Crystal	Symmetry	Method	Remark	Energy of mixing from AgNCO and CuNCO in the Cmcm structure [meV/atom]
AgCu3N4C4O4	P-1, No. 2	TM	doubtful: it includes the strain energy of another functional's geometry	-2.187